At the r2SCAN ΔSCF on r2SCAN+rVV10 geometries level, a C atom (in a molecule with no bond to the surface; bonded to 2 H, N and C; one of 4 alike) of intact adsorbed SiH2(NEt2)2 on OH-terminated amorphous SiO₂ (4.1 OH nm⁻²) (at a coverage of 0.69/nm²) (remark: not checked against measurements; one small patch, and a learned potential made the glass; the surface is metastable, as it has a lower form) shows a core-level C 1s binding-energy shift (relative to C bonded to 2 H, N and C in gaseous SiH2(NEt2)2) of -0.17 eV, an initial-state part of the C 1s shift (relative to C bonded to 2 H, N and C in gaseous SiH2(NEt2)2) of 0.54 eV and a final-state (screening) part of the C 1s shift (relative to C bonded to 2 H, N and C in gaseous SiH2(NEt2)2) of -0.71 eV.